First-principles data

At the r²SCAN+rVV10 level, the (211) Ti$_{3}$Pt surface (Pm$\bar{3}$n) shows a work function φ of 3.78 eV.
At the r2SCAN level, the (10$\bar{1}$1) Zr$_{3}$ON surface (R$\bar{3}$) shows a work function φ of 2.81 eV.